Simulation summary

Compound & Case & Functional & Remark & Result \\
\hline
bare α-quartz SiO2(0001), closed by siloxane bridges & band of the antisymmetric C-H stretch of CH3 bonded to Si (6 modes per cell) at the reacting site after the step SiMe3(NMe2) → SiMe3* + NMe2*, 1.4 nm² cell & r²SCAN+rVV10 & such values missed their lab check in r2SCAN+rVV10; the product may have lower forms & position of the band's lowest-lying mode in the harmonic approximation 3093 cm-1; highest harmonic frequency in the band 3139 cm-1; ω_harm for an E-field along the surface normal 3100 cm-1; harmonic wavenumber for an electric field parallel to the surface 3109 cm-1 \\
6L WSe2 with layer sequence AbA–BcB–AbA–CaC–BcB–CaC (bottom to top) & bottom-up stacking notation, uppercase anions & rev-vdW-DF2 & not checked against measurements; sensitive to the choice of valence shells & interlayer adhesion energy per interface 22.49 meV/Å^2 \\
(2×1)-reconstructed silicon (100) surface with one bromine atom bonded to each dimer atom & one impact of a neutral 50 eV Ar atom, θ_i = 0°, b = 0.93 Å from Br at +2.1 Å and 0.70 Å from Si at 0 Å relative to the top, T_slab = 0 K & r²SCAN molecular dynamics & not checked against measurements; one trajectory, not a mean & number of slab bonds broken and not re-formed between the remaining atoms after relaxation 1; new-bond count of the slab between retained atoms, after relaxing 1 \\
interstitial H in the near-interface region of the Al2O3/Al0.25Ga0.75N(0001) system & interface 1: amorphous Al2O3 on the (0001) Ga-terminated face of Al0.25Ga0.75N, site 5.1 Å into the Al2O3, bonded to 1 O at q = +1, to 2 Al at q = -1 & DFT-HSE06 & one site in one model; a metastable level; the H stays a proton, with its electrons on the stack's own atoms; its depth differs with its charge; this method missed its lab check; includes rebonding & vertical trap level above E_V of Al0.25Ga0.75N, charge state -1 → 0 -0.09 eV; relaxation energy after the vertical transition from charge -1 to 0 1.59 eV; configuration-coordinate difference ΔQ between the 0 and -1 charge states 8.0 amu^½ Å \\